Calculated properties

## bare TiN(100), N atom (bonded to 2 C and Si, and to Ti of the surface) of intact adsorbed SiMe3(NMe2), coverage 0.86 per nm²
RPBE ΔSCF on r2SCAN+rVV10 geometries results
remark: not checked against measurements; the hole is probably overscreened in this small cell
N 1s core-level shift vs. N bound to 2 C and Si in gas-phase DMATMS after adding the work function of the adsorbate-free surface: -0.58 eV